First-principles data

Calculations on the reaction TiCpCl3* → TiCl3* + (Cp)* on Al-terminated Al3Ti(110) with rev-vdW-DF2 (remark: this method puts whole depositions too far uphill) yield a reaction energy (each species adsorbed separately) of -0.35 eV. With rev-vdW-DF2, we obtain for the dissociation of adsorbed Mo(CH3C(CH2)(CH3)N)((CH3)3CN) into Mo((CH3)3CN)* and CH3C(CH2)(CH3)N* on Mo(321) (remark: this method puts whole depositions too far uphill) a reaction energy (each species adsorbed separately) of 0.29 eV. With rev-vdW-DF2, we obtain for Br atom transfer from adsorbed SiBr2CH3 to the Si-terminated (112) surface of tetragonal MoSi2, leaving SiBrCH3* (remark: not checked against measurements) a reaction energy (each species adsorbed separately) of -0.36 eV. With ωB97M-V//r2SCAN+rVV10 with a CCSD(T) cluster correction, we obtain for the reaction SiH3* → SiH* + H2(g) (elimination from an adsorbed fragment; the group's H leaves with one of its own H atoms) at the two atoms of one dimer (Ge-SiH3 and Ge-H) on otherwise H-covered Ge(001) with a (2×1) reconstruction (slab model with a 2.56 nm² lateral cell) (remark: not checked against measurements) a reaction energy (to the separated products) of 2.09 eV, a reaction energy (to the adsorbed products, before desorption) of 2.04 eV and a desorption energy of the gaseous product of 0.05 eV. With r2SCAN+rVV10//rev-vdW-DF2, we obtain for breakdown of CCHC(O)CHC already adsorbed on ruthenium (0001) into CCHCO* and CHC* (remark: not checked against measurements) a reaction energy (each species adsorbed separately) of 0.10 eV. Calculations on the reaction O-H* + Hf(MeCp)2Me2 → O-Hf(MeCp)Me2* + MeCpH (Hf(MeCp)2Me2 = dimethylbis(methylcyclopentadienyl)hafnium) on a-HfO2 with a surface OH coverage of 6.7 per nm² (1.19 nm² of surface per supercell) with optB88-vdW//r2SCAN+rVV10 (remark: not checked against measurements; one patch of a glass that a learned potential made) yield a reaction energy (from the separated reactants to the adsorbed products) of -1.45 eV, a reaction energy (from the separated reactants to the separated products) of -0.55 eV and a desorption energy of the gaseous product of 0.90 eV. With rev-vdW-DF2, we obtain for the bond scission of adsorbed CH2CCH that gives CH2CC* and H* on copper (111) (remark: not checked against measurements) a reaction energy (each species adsorbed separately) of 0.39 eV. Calculations on *CH3C(CH2)(CH3)N → *CH3C(CH2)CH3 + *N on Mo5Si3(110) (Si-terminated) with r2SCAN+rVV10//rev-vdW-DF2 (remark: not checked against measurements) yield a reaction energy (each species adsorbed separately) of -0.30 eV. Calculations on the etch step (*Si)2SiCl2 + F(g) → (*Si)SiCl2F + *Si• (F• breaking the Si-Si back bond; once the site has reacted with 1 Cl2) on Si(111), with one Cl on each top Si atom (1.15 nm² cell) with HSE06-D3(BJ)//r2SCAN+rVV10 (remark: not checked against measurements; an adsorbed atom starts beneath the surface; includes the strain of a crowded layer; other bonds change too) yield a reaction energy (from the separated reactants to the product) of -4.40 eV. Calculations on the ALD surface step H2O* + Cl* → HCl* + OH* on the Al-terminated γ-TiAl(110) slab with optB88-vdW//rev-vdW-DF2 (remark: not checked against measurements) yield a reaction energy (each species adsorbed separately) of 0.33 eV. Calculations on the reaction O-H* + EtI → O-C2H5* + HI (EtI = iodoethane) on methylated amorphous SiO2 with 2.8 × 10¹⁴ Si-CH3/cm² and 1.4 × 10¹⁴ OH/cm² (SiOCH model) (1.45 nm² of surface per supercell) with HSE06-D3(BJ)//r2SCAN+rVV10 (remark: not checked against measurements; one patch of a glass that a learned potential made; the slab may have a lower form) yield a reaction energy (from the separated reactants to the adsorbed products) of -0.11 eV, a reaction energy (from the separated reactants to the separated products) of 0.23 eV and a desorption energy of the gaseous product of 0.35 eV. With rev-vdW-DF2, we obtain for the bond scission of adsorbed CH3NHCH2 that gives CH3NHCH* and H* on nickel (111) (remark: not checked against measurements) a reaction energy (each species adsorbed separately) of -0.05 eV. Calculations on the bond scission of adsorbed CF2C(O)O that gives CFC(O)O* and F* on rhodium (211) with optB88-vdW//rev-vdW-DF2 (remark: not checked against measurements) yield a reaction energy (each species adsorbed separately) of -0.60 eV. With RPBE//rev-vdW-DF2, we obtain for the dissociation of adsorbed CHC into adsorbed C2 and H on the Ni/Si-terminated NiSi(111) surface (remark: not checked against measurements) a reaction energy (each species adsorbed separately) of 0.04 eV. Calculations on the bond scission of adsorbed IrF5 that gives IrF4* and F* on iridium (111) with RPBE//rev-vdW-DF2 (remark: this method puts whole depositions too far uphill) yield a reaction energy (each species adsorbed separately) of -0.42 eV. Calculations on the reaction Si-O + HF → Si-F + H-O of one molecule with one Si-O bond in organosilicate glass (SiCOH) with 25% of its bridges as Si-CH2-Si (Si32C16O48H32 model) (one bond chosen for a low TS, 1.63 Å long, coordination 3 O + 1 C at the attacked Si and 2 Si at the leaving O, angle at that O 138°) with PBE0-D3(BJ) on r2SCAN+rVV10 geometries (remark: the same calculation in r2SCAN+rVV10 missed its lab check on reaction energies; the glass is a bond-switching model) yield a reaction energy (from the free gas and the empty glass, negative if favourable) of -0.40 eV. With RPBE//rev-vdW-DF2, we obtain for the reaction Cu(cyclo[CCHCHCHCH])* → Cu* + cyclo[CCHCHCHCH]* on Al-terminated θ-CuAl2(001) (remark: this method puts whole depositions too far uphill; the surface itself rearranges) a reaction energy (each species adsorbed separately) of -0.07 eV. Calculations on the fragmentation of surface-bound CNH2 into surface-bound NH2 and a carbon adatom on the (001) face of beta-Mo2N terminated by molybdenum and nitrogen with r2SCAN+rVV10//rev-vdW-DF2 (remark: not checked against measurements) yield a reaction energy (each species adsorbed separately) of -0.96 eV. Calculations on titanium–ligand bond scission Ti(CH3C(CH3)O)* → Ti* + CH3C(CH3)O* on N/Ti-terminated TiN(100) with RPBE//rev-vdW-DF2 (remark: this method puts whole depositions too far uphill) yield a reaction energy (each species adsorbed separately) of 1.83 eV. Calculations on bond scission in Ti(CH3)Cl* giving TiCl* and CH3* on C49-TiSi2(021) terminated by Si atoms (lattice constants a < c < b) with RPBE//rev-vdW-DF2 (remark: this method puts whole depositions too far uphill) yield a reaction energy (each species adsorbed separately) of -0.78 eV. With r2SCAN+rVV10, we obtain for the etch step Cl2(g) → 2 Cl (each on 1 Ni) (Cl2 breaking its Cl-Cl bond) on clean (100) surface of NiO (periodic surface cell, 1.38 nm² in area) (remark: not checked against measurements; no Hubbard U) a reaction energy (from the separated reactants to the product) of -1.74 eV. With r2SCAN+rVV10//rev-vdW-DF2, we obtain for the elementary step CH3N(C)CHCN(CH2)CH3* + O* → CH3N(C)CHCN(CH)CH3* + OH* on Co(0001) (remark: not checked against measurements; its magnetic state may differ from rev-vdW-DF2's) a reaction energy (each species adsorbed separately) of 0.06 eV. With RPBE//rev-vdW-DF2, we obtain for the reaction CH* → C* + H* on Si-terminated HfSi(210) (axes b < c < a) (remark: not checked against measurements; the surface itself rearranges) a reaction energy (each species adsorbed separately) of 1.26 eV. Calculations on *SiH2CH2CHCH2 → *SiHCH2CHCH2 + *H on CoSi2(111) (Si-terminated) with r2SCAN+rVV10//rev-vdW-DF2 (remark: not checked against measurements) yield a reaction energy (each species adsorbed separately) of -0.30 eV.